Computed values

OFR2 run on tetragonal In2Rh (I4/mcm) finished: theoretical band gap = 0.00 eV
v2-sregTM run on hexagonal In3AuCa3Si2 (P-62m) finished: theoretical band gap = 0.00 eV
r2SCAN+SOC run on rhombohedral barium hafnium sulfide (R-3c) finished: theoretical band gap = 1.43 eV
HSE06 run on hexagonal Hg2U (P6/mmm) finished: theoretical band gap = 0.00 eV
TPSS run on (100)-oriented tetragonal AlIn2PAs2 surface (I-4m2), 6.2 Å thick finished: theoretical band gap = 0.47 eV
HSE06+D3(BJ) run on rhombohedral hafnium(IV) telluride (R-3m) finished: theoretical band gap = 0.00 eV
PBEsol+DMFT run on Co2IrHf2, (100) slab, ~10 Å thick, indexed on the ordered crystal's axes finished: theoretical band gap = 0.00 eV
HSE06 run on ZnGa2S2Te2 (P1) finished: theoretical band gap = 2.27 eV
PBEsol run on tetragonal SnIr2B2 (I4/mmm) finished: theoretical band gap = 0.00 eV
HSE06 run on triclinic Hg5CdS2Se4 (P1) finished: theoretical band gap = 0.27 eV
HSE06 run on cubic InIrFeTi (F-43m) finished: theoretical band gap = 1.11 eV
r2SCAN run on (10-11)-oriented trigonal Mg2CaP2O8 surface (P-3), 7.7 Å thick finished: theoretical band gap = 5.10 eV
r2SCAN run on orthorhombic copper(I) gallium oxide (Cmcm) finished: theoretical band gap = 1.29 eV [observed: CuGaO2 (phase not stated): optical gap 3.6 eV (direct absorption edge, at F and L points)]
HISS run on tetragonal AlIn2Zr3 (P4/mmm) finished: theoretical band gap = 0.00 eV
HSE12s run on (11-20)-oriented rhombohedral PtSrBaGe surface (R3m), 11.0 Å thick finished: theoretical band gap = 0.00 eV
HSE06 run on Ti2RuCoSi2 (Pmn21), (100) surface, 3.8 Å film finished: theoretical band gap = 0.00 eV